DFT results

MACE-MPA-0+D3(BJ) (machine-learned potential) gives ordered In₀.₅Ga₀.₅As in Cm a volume of 26 Å³ per atom.